Computed values

Tm5Ti3N8 [R-3m] was studied in DFT (r2SCAN), where its density equals 9.60 g/cm³, its energy above competing phases equals 99 meV/atom and its states at Fermi level equals 0.29 per eV per atom.
Ba3Mn2O8 [R-3m] (gap: own, wavelength: 589, thickness: 500) was studied in r2SCAN+U with independent particles and r2SCAN+U's gap, at long wavelengths, where its long-wave refractive index by independent particles equals 2.15 and its long-wave birefringence by independent particles equals 0.039.